According to DFT-r2SCAN, tetragonal Ag$_2$CaF$_8$(001) surface [P4/mcc] has a surface energy per unit area of 0.42 J/m².
At the r2SCAN+rVV10 level, triclinic LaO$_6$TiV [P-1] shows an average volume per atom of 13.9 Å3/atom.